the reaction between surface-bound SiI and H that leaves HI and Si adsorbed on an IrSi(011) surface terminated by silicon (Miller indices for b < a < c) was studied in r2SCAN+rVV10//rev-vdW-DF2 (remark: the same calculation in rev-vdW-DF2 missed its lab check; an adsorbate has partly split; no saddle, and the path may rise further; the top lies below the separated reactants or products), where its energy barrier of the proposed pathway from the isolated adsorbed reactants equals 1.30 eV.

Within r2SCAN+rVV10//rev-vdW-DF2, the ScBr₃ + H → ScBr₂ + HBr reaction with all species adsorbed on Al/Sc-terminated Al₃Sc(111) (remark: the same calculation in rev-vdW-DF2 missed its lab check; no saddle, and the path may rise further; the top lies below the separated reactants or products) is found to have an energy barrier of the proposed pathway from the isolated adsorbed reactants of 2.59 eV.

Within rev-vdW-DF2, the reaction of adsorbed IrF₅ with adsorbed AlH₃F to form adsorbed IrHF₅ and AlH₂F on Ir(111) (remark: this method missed its lab check; a bond is so stretched that an adsorbate may be little more than its pieces; the barrier may be far too high, as the path may not begin at the reactant's lowest pose; no saddle, and the path may rise further) is found to have an energy barrier of the proposed pathway from the isolated adsorbed reactants of 2.29 eV.

Within RPBE//rev-vdW-DF2, the step CoH* + H* ⟶ H₂* + Co* on the mixed Co/Si-terminated CoSi(100) slab (remark: no saddle was found on the path) is found to have an energy barrier of the proposed pathway from the isolated adsorbed reactants of 0.38 eV.

Within rev-vdW-DF2, the surface reaction Mo(NH₂)I(ads) + H(ads) → Mo(NH₂)(ads) + HI(ads) on Mo/N-terminated β-Mo₂N(001) (remark: this method missed its lab check; the program warned about an electronic state; a much lower path may exist; no saddle, and the path may rise further) is found to have an energy barrier of the proposed pathway from the isolated adsorbed reactants of 3.39 eV.

the Al(C₂H₅)₃F + TiF₃ → Al(C₂H₅)₂F + Ti(C₂H₅)F₃ reaction with all species adsorbed on Al-terminated Al₃Ti(110) was studied in rev-vdW-DF2 (remark: this method missed its lab check; no saddle was found on the path), where its energy barrier of the proposed pathway from the isolated adsorbed reactants equals 0.09 eV.

the step MoO₂Br₂* + H* → MoO₂Br* + HBr* on Mo(110) with a preadsorbed H coverage of 5.3 nm⁻² (supercell area of 1.12 nm²) was studied in rev-vdW-DF2 (remark: this method missed its lab check on clean surfaces' barriers; it may split as it lands; no saddle, and the path may rise further), where its energy barrier of the proposed pathway from the isolated adsorbed reactants equals 2.49 eV.

Within rev-vdW-DF2, the reaction Ru(MeCp)* + O* → Ru(cyclo[C(CH2)CHCHCHCH])* + OH* on Ru(0001) (remark: this method missed its lab check; no saddle was found on the path) is found to have an energy barrier of the proposed pathway from the isolated adsorbed reactants of 1.52 eV.

HCl* + O* → OH* + Cl* on Rh(111) was studied in r2SCAN+rVV10//rev-vdW-DF2 (remark: the same calculation in rev-vdW-DF2 missed its lab check; no saddle, as the path falls straight to the products; the slab's lower magnetic state isn't used; the top lies below the separated reactants or products), where its energy barrier of the proposed pathway from the isolated adsorbed reactants equals -0.07 eV.

Within rev-vdW-DF2, the H₂O + Cl → HCl + OH reaction with all species adsorbed on Al/Ir-terminated IrAl(110) (remark: this method missed its lab check; no saddle, and the path may rise further) is found to have an energy barrier of the proposed pathway from the isolated adsorbed reactants of 0.87 eV.

the reaction H2O* + I* → HI* + OH* on Si-terminated CoSi2(111) was studied in r2SCAN+rVV10//rev-vdW-DF2 (remark: the same calculation in rev-vdW-DF2 missed its lab check; no saddle, and the path may rise further; the top lies below the separated reactants or products), where its energy barrier of the proposed pathway from the isolated adsorbed reactants equals 0.81 eV.

Within r2SCAN+rVV10//rev-vdW-DF2, the formation of PtF₅* and SiH₃F* from PtF₆* and SiH₃* on the Si-terminated (011) facet of PtSi (unit cell with b < a < c) (remark: the same calculation in rev-vdW-DF2 missed its lab check; no saddle, as the path falls straight to the products; further bonds break past the saddle) is found to have an energy barrier of the proposed pathway from the isolated adsorbed reactants of 0.44 eV.

the step TiBr* + H* → Ti* + HBr* on the N/Ti-terminated TiN(100) surface was studied in optB88-vdW//rev-vdW-DF2 (remark: the same calculation in rev-vdW-DF2 missed its lab check; freeing the products takes more than this barrier; no saddle, and the path may rise further; a reactant or product has no intact minimum), where its energy barrier of the proposed pathway from the isolated adsorbed reactants equals 2.18 eV.

Within r2SCAN+rVV10//rev-vdW-DF2, the surface reaction AlH(CH₃)₂Cl* + TiCl₃* → Al(CH₃)₂Cl* + TiHCl₃* on the Al-terminated γ-TiAl(110) surface (remark: the same calculation in rev-vdW-DF2 missed its lab check; a bond is so stretched that an adsorbate may be little more than its pieces; the energy of spin polarization is rev-vdW-DF2's; the barrier may be far too high, as the path may not begin at the reactant's lowest pose; the path may not begin at the reactant's pose; no saddle, as the path falls straight to the products; the slab's lower magnetic state isn't used) is found to have an energy barrier of the proposed pathway from the isolated adsorbed reactants of 0.56 eV.

Within optB88-vdW//rev-vdW-DF2, the reaction Co(EtCp)2* + O* → Co(cyclo[C(CHCH3)CHCHCHCH])(EtCp)* + OH* on Co(0001) (remark: the same calculation in rev-vdW-DF2 missed its lab check; no saddle, and the path may rise further) is found to have an energy barrier of the proposed pathway from the isolated adsorbed reactants of 1.01 eV.

Within RPBE//rev-vdW-DF2, the reaction WCl6* + SiH3* → WCl5* + SiH3Cl* on Si-terminated tetragonal WSi2(112) (remark: no saddle, as the path falls straight to the products) is found to have an energy barrier of the proposed pathway from the isolated adsorbed reactants of 0.29 eV.